Calculations on RbCuO2 (space group Cmcm, No. 63) (temperature: 300) with Boltzmann equation in r²SCAN+U yield a mean lattice thermal conductivity at 300 K by the Boltzmann equation in r2SCAN+U of 5.52 W/(m K), a lattice thermal conductivity in r2SCAN+U at 300 K in the worst direction of 1.56 W/(m K), a ratio of the lattice thermal conductivity in r2SCAN+U at 300 K in the best direction to that in the worst of 8.1, a mean width of the phonons, as a share of their frequency, in r2SCAN+U at 300 K of 3.1 % and a share of the lattice thermal conductivity that is tunnelling between modes at 300 K by the Boltzmann equation in r2SCAN+U of 4.00 %.